rVV10 run on MnC18N5H16O4 (P-1) (remark: without LO-TO splitting) finished: highest Γ-point phonon frequency = 3126 cm⁻¹
HSE06 hybrid DFT run on rock-salt ZnO (Fm-3m) finished: calculated electronic band gap = 2.5 eV; vs measured: ZnO (hexagonal): band gap = 3.2 eV (300 K, direct)
LDA+U+SOC run on LiNdSe2 (R-3m, #166) finished: CBM effective mass = 0.43 m0
r2SCAN+SOC run on Bi5SiS5 (C2/m, #12) (remark: doubtful: it includes the strain energy of another functional's geometry) finished: formation energy = -0.1 eV/atom
PBEsol+DMFT run on CoNi (P4/nmm, #129) finished: largest local d moment surviving at long times in the paramagnet = 0.930 μB, largest equal-time local magnetic moment of any d shell = 1.658 μB, m*/m_band = 2.377
r2SCAN meta-GGA run on Ta3VCrN5 (R3m, #160) finished: formation energy = -1.0 eV/atom
optPBE-vdW run on BaBi (P6_3/mmc, #194) finished: formation energy = -0.9 eV/atom
BEEF-vdW run on ordered InP0.2As0.8 (I-4, #82), under 3 GPa finished: atomic volume = 28 A^3/atom
GGA-PBEsol run on LiAgAlInS4 (I-4, #82), +0.75% shear deformation between [001] and [100] finished: energy relative to the unstrained structure = 0.099 meV per atom, shear component of the stress tensor = 0.197 GPa
PET-OMat-S (machine-learned potential) run on W8Co (I4/mmm, #139) finished: atomic volume = 16 A^3/atom
AM05 run on FeAg2ZnO4 (P2/m, #10), magnetic configuration: parallel finished: magnetic moment = 0.2 μ_B/atom
DFT-LDA run on Zr4NiGa (P4/mcc, #124), under 9 GPa finished: electronic DOS in a window of about ±0.4 eV centered on the Fermi energy = 1.174 states/eV per atom
PET-MAD-S 1.6 (machine-learned potential) run on La2NSF (C2/m) (remark: without LO-TO splitting) finished: highest Γ-point phonon frequency = 509 cm⁻¹
r2SCAN meta-GGA run on BaCaZnSe3 (Cm) finished: orientationally averaged effective hole mass (harmonic average) = 0.593 m0, energy relative to the Cmcm ordering = 90.86 meV per atom
MACE-MPA-0 (machine-learned potential) run on K2Cu (P6/mmm, #191) (remark: without LO-TO splitting) finished: highest Γ-point phonon frequency = 126 cm⁻¹
optPBE-vdW run on Sr2Zn4Ga3Sn (P-4m2, #115), +2.4% (110) biaxial strain, out-of-plane dimension fixed finished: electronic DOS in a window of about ±0.2 eV centered on the Fermi energy = 0.371 states/eV per atom